formula  space group  method  result
Ba₂Rh₂Zn  R-3m, rhombohedral  PET-OMat-S (machine-learned potential)  lowest q = 0 optical phonon frequency ν_opt (minus sign if imaginary) 24.65 cm-1
BaSrCo4C4  I422  GGA-PBEsol  lowest q = 0 optical phonon frequency ν_opt (minus sign if imaginary) -299.4 cm-1
CoAu₂Pd  P4/mmm, tetragonal  EAM (force field)  lowest q = 0 optical phonon frequency ν_opt (minus sign if imaginary) 70.69 cm-1
Zr₄HfVN₆  C2/m, monoclinic  GGA-PBEsol  lowest q = 0 optical phonon frequency ν_opt (minus sign if imaginary) 115.0 cm-1
Hf₂ZrNi₄P₄  I-42m, tetragonal  GGA-PBEsol  lowest q = 0 optical phonon frequency ν_opt (minus sign if imaginary) 45.05 cm-1
KIBr2  R-3m  GGA-PBEsol  lowest q = 0 optical phonon frequency ν_opt (minus sign if imaginary) 52.74 cm-1; mean electronic dielectric constant ε∞ 3.041; long-wavelength refractive index n∞ averaged over polarisation directions 1.744; birefringence (ne − no) 0.682
LuPt2Ni  P4/mmm  PET-OMat-S (machine-learned potential)  lowest q = 0 optical phonon frequency ν_opt (minus sign if imaginary) 108.3 cm-1
Pb₄HgO₅  I4/m, tetragonal  SevenNet-0 (machine-learned potential)  lowest q = 0 optical phonon frequency ν_opt (minus sign if imaginary) -128.1 cm-1
Sb2SSeTe  C2/m  vdW-DF2  lowest q = 0 optical phonon frequency ν_opt (minus sign if imaginary) -47.36 cm-1
C₁₈H₁₂N₂S₂  P-1, triclinic  rVV10  lowest q = 0 optical phonon frequency ν_opt (minus sign if imaginary) 44.23 cm-1
RuCu₃Al₆  P3m1, trigonal  GGA-PBEsol  lowest q = 0 optical phonon frequency ν_opt (minus sign if imaginary) 88.63 cm-1
Ti₄Si₂CN  P-3m1, trigonal  GGA-PBEsol  lowest q = 0 optical phonon frequency ν_opt (minus sign if imaginary) 123.2 cm-1
K₆AsBi  P-6m2, hexagonal  WC  lowest q = 0 optical phonon frequency ν_opt (minus sign if imaginary) 37.88 cm-1
Co₄Ag₃  R-3m, rhombohedral  SevenNet-l3i5 (machine-learned potential)  lowest q = 0 optical phonon frequency ν_opt (minus sign if imaginary) 42.23 cm-1
TaTiP  Pnma  PET-OMat-S (machine-learned potential)  lowest q = 0 optical phonon frequency ν_opt (minus sign if imaginary) 81.55 cm-1
Fe₃CoPt₂Ni₂  Pmmm, orthorhombic  MACE-MPA-0 (machine-learned potential)  lowest q = 0 optical phonon frequency ν_opt (minus sign if imaginary) 98.48 cm-1